Calculated properties

Task: estimate the WC result for rock-salt SrSe (Fm-3m) (+3% biaxial strain in the (001) plane, other dimensions held).
Answer: E_strain 18.29 meV per atom and mean biaxial stress (tension positive) 2.986 GPa

Q: What does GGA-PBEsol give for AgPdSn2 (P-3m1) (on the lattice of AgCuSn2)?
A: The ⟨dNN⟩ is 2.683 Å and the ⟨d⟩ from the Pd site to its 8 NNs is 2.699 Å.

Q: What does rigid-ion Morse (force field) give for ordered Mg0.5Zn0.5O (P3m1) (+2% biaxial strain in the (0001) plane, other dimensions held)?
A: The E_strain is 8.866 meV per atom and the mean biaxial stress (tension positive) is 5.718 GPa.

Task: estimate the GGA-PBEsol result for ordered Mg0.25Zn0.75S (I-42m).
Answer: lowest zone-centre optic mode frequency (negative when imaginary) 91.43 cm^-1, direction-averaged lattice contribution to the thermal conductivity at 300 K 19.30 W/mK, in-plane (⊥ c) lattice thermal conductivity at 300 K 18.97 W/mK, κph ∥ c at 300 K 19.96 W/mK and mean κ_lat of the monoisotopic crystal at T = 300 K 20.21 W/mK

Task: estimate the GGA-PBEsol result for cubic TiC (at 12 GPa) (remark: without LO-TO splitting).
Answer: highest Γ-point phonon frequency 582 cm^-1

Task: estimate the GGA-PBEsol result for TiTaAl2 (Pmmm).
Answer: bulk modulus B0 143 GPa

Q: What does GGA-PBEsol give for ordered InP0.5As0.5 (R-3m)?
A: The bulk modulus B0 is 78 GPa.

Task: estimate the HSE result for hawleyite (CdS) (+1.2% biaxial strain in the (001) plane).
Answer: calculated VBM–CBM gap 1.78 eV
In experiments on unstrained CdS (sphalerite, F-43m), the band gap is 2.42 eV (298 K).